Computed values

An inhibitor layer of butanal (bound by butanal → C4H8O*) on amorphous Al2O3 with 7.2 OH per nm² (1.11 nm² cell, 0.9 molecules per nm²) was studied in r2SCAN+rVV10 (remark: one patch of a glass that a learned potential made; the slab has a lower form; this layer may not form), where its average length of the C–Al bonds anchoring the molecules to the surface equals 2.45 Å, its average length of the C–O bonds anchoring the molecules to the surface equals 1.48 Å, its average length of the O–Al bonds anchoring the molecules to the surface equals 1.79 Å, its average total Bader charge of the largest chemisorbed fragment of a molecule equals -0.27 e and its change in the surface-normal dipole moment per cell compared with the uninhibited surface, positive if its positive end is on the vacuum side equals 0.14 e Å.